Calculated properties

crystal & system & functional & remark & Al 2p3/2 binding energy shift relative to the substrate peak [eV] \\
\hline
pristine α-Al$_2$O$_3$(0001) & surface Al atom (bonded to 3 O, and to Se of the adsorbate; 0.6 Å above the adsorbate-free surface's top heavy atom) beside reacted H2Se (split into HSe (on Al) and H (on O)), adsorbed at an areal density of 0.73/nm² & HSE06 ΔSCF on r²SCAN+rVV10 geometries & its lab check passed, but had no case like this; other products may be lower & -0.27 \\